DFT results

At the HISS level, Zn_Hf near the a-HfO2/a-InGa3Zn2O8 interface (layer: amorphous HfO2, distance from interface 2: 1.3 Å, bonded atoms: 6 O) (remark: one site in one model; a metastable level in HSE06; not converged with the cell's size; the same calculation in HSE06 missed its lab check) shows a transition level above valence band of amorphous InGa3Zn2O8 (-1/-2) of 1.84 eV.

According to r2SCAN-D4/SMD//B3LYP-D4, HF2⁻-induced splitting of GaCl2(H2O)-NHGa(OH)2(H2O) (GaN model cluster) at its Ga–N bond under aqueous conditions (microsolvated by 3 additional H2O, etchant at 1 M, associative route (new group binds the metal first), not the lowest identified) (remark: this method missed its lab check; the metal has fewer neighbors than in many solids, so may react far more easily than its film; the metal may hold too few waters; ωB97M-V's barriers on metals are below measured ones; forms with a further bridge, which can be much lower, were left out) has a Gibbs energy barrier at 25 °C (largest rise from the reactants or any minimum reached first) of 59.0 kJ/mol.

According to HSE06 hybrid DFT, N_O near the a-Al2O3/a-InGaZn4O7 interface (layer: amorphous Al2O3, distance from interface 1: 2.3 Å, bonded atoms: 4 Al) (remark: one site in one model) has a net spin moment (charge state 0) of 1 μB, a length of the N atom's shortest bond, to Al (charge state 0) of 1.863 Å, an intrinsic atomic orbital (IAO) charge of the N atom (charge state 0) of -0.78 e and a largest Hirshfeld spin of one atom, on N (charge state 0) of 0.72 μB.

At the r2SCAN+rVV10 level, the etch step (*Si)GeF3 → *SiF + GeF2(g) (GeF2 leaving) on (111) surface of silicon with every outermost atom terminated by a single hydrogen atom (computational cell spanning 1.15 nm² in the surface plane) shows a zero-point correction to the activation barrier of -0.04 eV and a zero-point correction to the reaction energy (to the separated products) of -0.04 eV.

At the RPBE on r2SCAN geometries level, cobalt impurity atoms dissolved in trimolybdenum silicide (Mo3Si) in Pm-3n, No. 223 (Δμi ≤ 0 and vacancy E_f ≥ 0 as the only bounds on the rich limits, no limits from other compounds) (remark: the same calculation in r2SCAN missed its lab check; this route is in doubt) shows an equilibrium activation energy of diffusion by Mo vacancies, from its most stable site (Mo-rich) of 4.60 eV and an equilibrium activation energy of diffusion by Mo vacancies, from its most stable site (Si-rich) of 3.34 eV.

At the harmonic transition-state theory on optB88-vdW//rev-vdW-DF2 level, the reaction cyclo[C(CH2O)CHCHCHCH]* → cyclo[C(CH2)CHCHCHCH]* + O* on Rh(100) (remark: the same calculation in rev-vdW-DF2 missed its lab check on barriers) shows a log10 of the forward rate constant in s⁻¹ (200 °C) of 4.3, a log10 of the forward rate constant in s⁻¹ (300 °C) of 6.0, a log10 of the forward rate constant in s⁻¹ (400 °C) of 7.1 and a log10 of the backward rate constant in s⁻¹ (300 °C, per site at unit coverages) of 1.9.

At the DFT-LDA level, antipolar orthorhombic (Pbca) ZrO2 with N on 3.12% of the anion sites and H on 3.12% of the anion sites (variable-cell relaxation to zero stress, Zr32O60N2H2 supercell) (remark: not checked against measurements) shows a calculated band gap (counting any defect levels) of 3.23 eV.

At the r2SCAN meta-GGA level, niobium monocarbide (NbC) in Fm-3m, No. 225 ([110] tensile deformation with full transverse and shear relaxation) (remark: past the first instability in r2SCAN) shows a shortest Nb-C distance (among the unstrained crystal's neighbours, at the highest stress) of 2.11 Å and a longest Nb-C distance (among the unstrained crystal's neighbours, at the highest stress) of 2.65 Å.